Computed values

[r²SCAN+rVV10] CaAlGeN3 (space group Cc): net magnetic moment μ = 0.00 μB/atom
[r2SCAN] Ni2Te (space group No. 62): net magnetic moment μ = 0.00 μB/atom
[r2SCAN] GdB3O6 (space group R-3c): net magnetic moment μ = 0.00 μB/atom
[r²SCAN+U+rVV10] VOF3 (vanadium trifluoride oxide) (space group No. 63): net magnetic moment μ = 0.00 μB/atom
[r²SCAN+rVV10] InRhS3 (space group No. 161): net magnetic moment μ = 0.00 μB/atom
[r2SCAN] KMgSbTe (space group P4/nmm): net magnetic moment μ = 0.00 μB/atom
[r²SCAN+rVV10] FeInGa2 (space group No. 14): net magnetic moment μ = 0.00 μB/atom
[r2SCAN] Hf3Al3C5 (space group No. 160): net magnetic moment μ = 0.00 μB/atom